First-principles data

Compound, Symmetry, Method, Remark, Electron effective mass [electron masses]
Zn₂Ge₂P₃Sb, #5, r2SCAN+SOC, doubtful, 0.13
K₃HF₂, #71, EV93, -, 1.22
KTlGeCl₆, #216, DFT-PBEsol, -, 0.43
Mg₃BeO₄, #8, DFT-r2SCAN, -, 0.40
Zn₇S₃SeTe₃, #160, DFT-r2SCAN, -, 0.16
Cu2CdSiSe3Te, Cm, WC, doubtful: the gap is so narrow that the bands may be inverted, 0.06
Mg₃SSeTe, #44, DFT-r2SCAN, -, 0.26
Hf₄SSe₇, #156, rVV10, -, 0.48
CsKAg₂Te₂, #164, DFT (LDA), -, 0.05
YHf₂TaO₈, #119, DFT (LDA), doubtful, 1.28
CsAlS₂, #15, DFT (LDA), -, 0.31
Cd₄Pb₂Se₃STe₂, #5, optPBE-vdW, -, 0.33
RbAgCl₂, #129, DFT (LDA), -, 0.33
AlPbO3, P-31m, SCAN, -, 0.11
Li4OI2, I4/mmm, r2SCAN+D3(BJ)-ATM, -, 0.63
AgPbAlTe₃, #8, DFT-PBEsol, doubtful, 0.26
Cs₂GeF₄Br₂, #139, HSE12s, -, 0.56
Mg₂Al₃InO₈, #8, DFT-r2SCAN, -, 0.45
ZnHfN₂, #122, DFT-PBEsol, -, 0.60
ScIn2N3, Immm, TM, -, 0.13
K₂Ca₂SbBi, #99, AK13, doubtful, 2.53
Li₂ZnSiS₄, #121, DFT-r2SCAN, -, 0.29
Na₅HBr₃F, #8, DFT-r2SCAN, -, 0.76
lithium zinc arsenide, #166, BEEF-vdW, -, 0.07